Simulation summary

* O at the asymmetric 61.9° grain boundary (1 -5 5)/(-7 -1 1) (Σ17) in bcc Mo, putative ground state, 1.41 solutes/nm²: RPBE (remark: not checked against measurements; the solute changed the boundary's structure) per-solute average segregation energy vs. the ground-state site in bulk Mo, negative if bound -2.48 eV